1. CaCoAs2 in P4/nmm: r²SCAN DOS at the Fermi level 0.45 per eV per atom
2. Rh2InSn in I4/mmm: r²SCAN DOS at the Fermi level 0.43 per eV per atom